First-principles data

formula & symmetry & case & method & magnetization M [Bohr magnetons per atom] \\
\hline
MgMnAu2 & P4/mmm & (110) surface, 6.8 Å film & BLYP & 1.04 \\
Cu₅Co₂ & I4/mmm & (110) slab, 8.8 Å film & DFT (r2SCAN) & 0.52 \\
RhFeS₄ & P2₁/c & (010) slab, 11.0 Å film & r2SCAN+rVV10 & 0.17 \\
TiRuFeAl & F-43m & (110) surface, 4.2 Å film & LDA+SOC & 0.32 \\
PtMnS₂O₈ & C2/m & - & hybrid DFT (HSE06) & 0.58 \\
GaCo₃Mg₂ & P6₃/mmc & (101̄0) slab, 4.2 Å film & hybrid DFT (HSE06) & 1.00 \\
Pd₂GdSiGe & Cmcm & - & BLYP+U & 1.43 \\
L12 PtFe₃ & Pm3̄m & (311) slab, 6.6 Å film & hybrid DFT (HSE06) & 2.48 \\
Ni₁₄Y₃La & R3m & - & DFT-PBEsol & 0.12 \\
MnGe₄Se₅ & - & thin (100)-oriented layer, about 9 Å thick, with Sn for the outermost Ge & DFT (r2SCAN) & 0.50 \\
HgTi & - & thin (101)-oriented layer, about 14 Å thick, with Cd for the outermost Hg & WC & 0.47 \\
NiEr₂BaO₅ & Immm & - & TASK & 0.88 \\
Cu₂AgCo & R3m & (112̄0) slab, 3.9 Å film & DFT (r2SCAN) & 0.47 \\
GdCoPb3 & Fmm2 & - & DFT-PBEsol & 1.38 \\
U₃O₈ & Cmmm & (100) slab, 3.5 Å film & hybrid DFT (HSE06) & 0.18 \\
CrSeI & Pmmn & two-dimensional crystal, 2 layers & rVV10 & 1.00 \\